Calculated properties

Ni2Lu7Te2 (Imm2)
functional: r2SCAN meta-GGA
optical absorption per unit volume of a small spherical particle in water between 400 and 700 nm: 18 μm²/μm³
optical absorption per unit volume of a small spherical particle in water between 700 and 1350 nm: 6.7 μm²/μm³

LaZrCu2 (P4/mmm)
functional: r2SCAN meta-GGA
optical absorption per unit volume of a small spherical particle in water between 400 and 700 nm: 19 μm²/μm³
optical absorption per unit volume of a small spherical particle in water between 700 and 1350 nm: 6.8 μm²/μm³